Calculations on a (112)-oriented tetragonal LaIrSi surface (I41md, No. 109) with PET-MAD (on structures that it relaxed, not DFT) yield an activation energy for dissociative chemisorption of N2(g) (ML potential energies and geometries) of 0.31 eV and a ΔE‡(N2* dissociation, MLIP//MLIP) of 1.10 eV.
With PET-MAD, on structures that it relaxed and DFT didn't, we obtain for a (11-21)-oriented hexagonal YOsSi surface (P-62m, No. 189) (remark: on the YSi side of (11−21), with the saddle 0.04 eV below the gas) an activation energy for dissociative chemisorption of N2(g) (ML potential energies and geometries) of 0.00 eV.
Calculations on the (001) surface of LaScGe (I4/mmm) with PET-MAD (on structures that it relaxed, not DFT) yield an activation energy for dissociative chemisorption of N2(g) (ML potential energies and geometries) of 1.08 eV and a ΔE‡(N2* dissociation, MLIP//MLIP) of 1.83 eV.
Calculations on the (0001) surface of Li2Sr3Ni3P2 (R-3m) with PET-MAD (on structures that it relaxed, not DFT) yield an activation energy for dissociative chemisorption of N2(g) (ML potential energies and geometries) of 3.24 eV and a ΔE‡(N2* dissociation, MLIP//MLIP) of 3.61 eV.
With PET-MAD, on structures that it relaxed and DFT didn't, we obtain for a (11-1)-oriented monoclinic La2Rh2Ga surface (C2/c, No. 15) (remark: on (11−1), with the saddle 0.31 eV below the gas) an activation energy for dissociative chemisorption of N2(g) (ML potential energies and geometries) of 0.00 eV.
Calculations on the (11-21) surface of ZrReSi (P-62m) with PET-MAD (on structures that it relaxed, not DFT) yield an activation energy for dissociative chemisorption of N2(g) (ML potential energies and geometries) of 0.00 eV and a ΔE‡(N2* dissociation, MLIP//MLIP) of 0.84 eV.
Calculations on a (104)-oriented tetragonal Ni3OsIr2Pt2 surface (P4/mmm, No. 123) with PET-MAD, on structures that it relaxed and DFT didn't (remark: on (104), nearest to Ni) yield an activation energy for dissociative chemisorption of N2(g) (ML potential energies and geometries) of 1.57 eV, a ΔE‡(N2* dissociation, MLIP//MLIP) of 2.09 eV and a MLIP transition-state energy for N2 dissociation on MLIP-relaxed structures of 1.57 eV.
With PET-MAD (on structures that it relaxed, not DFT), we obtain for a (112)-oriented orthorhombic Dy2Ni2Sn surface (Immm, No. 71) an activation energy for dissociative chemisorption of N2(g) (ML potential energies and geometries) of 0.07 eV and a ΔE‡(N2* dissociation, MLIP//MLIP) of 1.21 eV.
With PET-MAD, on structures that it relaxed and DFT didn't, we obtain for the (001) surface of La2Sc2Sn2C (I4/mmm) (remark: on (001), nearest to Sn) an activation energy for dissociative chemisorption of N2(g) (ML potential energies and geometries) of 2.20 eV, a ΔE‡(N2* dissociation, MLIP//MLIP) of 2.29 eV and a MLIP transition-state energy for N2 dissociation on MLIP-relaxed structures of 2.20 eV.
With PET-MAD (on structures that it relaxed, not DFT), we obtain for a (11-21)-oriented hexagonal TiRuP surface (P-62m, No. 189) an activation energy for dissociative chemisorption of N2(g) (ML potential energies and geometries) of 0.13 eV and a ΔE‡(N2* dissociation, MLIP//MLIP) of 0.71 eV.
Calculations on a (101)-oriented o-ScRuSi surface with PET-MAD, on structures that it relaxed and DFT didn't (remark: on (101), nearest to Si) yield an activation energy for dissociative chemisorption of N2(g) (ML potential energies and geometries) of 0.17 eV, a ΔE‡(N2* dissociation, MLIP//MLIP) of 1.48 eV, a MLIP transition-state energy for N2 dissociation on MLIP-relaxed structures of 0.17 eV and a MLIP energy of adjacent coadsorbed N2 fragments (MLIP-relaxed structures) of -0.53 eV.
Calculations on a (001)-oriented tetragonal LiCaRu4As4 surface (P4mm, No. 99) with PET-MAD (on structures that it relaxed, not DFT) yield an activation energy for dissociative chemisorption of N2(g) (ML potential energies and geometries) of 2.24 eV and a ΔE‡(N2* dissociation, MLIP//MLIP) of 2.88 eV.
Calculations on a (101)-oriented orthorhombic ThOsSi surface (Pnma, No. 62) with PET-MAD, on structures that it relaxed and DFT didn't (remark: on (101), with the saddle 0.30 eV below the gas) yield an activation energy for dissociative chemisorption of N2(g) (ML potential energies and geometries) of 0.00 eV.
With PET-MAD (on structures that it relaxed, not DFT), we obtain for a (001)-oriented tetragonal KSrFe4As4 surface (P4/mmm, No. 123) an activation energy for dissociative chemisorption of N2(g) (ML potential energies and geometries) of 3.65 eV and a ΔE‡(N2* dissociation, MLIP//MLIP) of 3.91 eV.
With PET-MAD, on structures that it relaxed and DFT didn't, we obtain for a (001)-oriented orthorhombic NdMgNi2 surface (Pmma, No. 51) (remark: on (001), nearest to Mg and Ni) an activation energy for dissociative chemisorption of N2(g) (ML potential energies and geometries) of 0.15 eV, a ΔE‡(N2* dissociation, MLIP//MLIP) of 1.41 eV, a MLIP transition-state energy for N2 dissociation on MLIP-relaxed structures of 0.15 eV and a MLIP energy of adjacent coadsorbed N2 fragments (MLIP-relaxed structures) of -0.67 eV.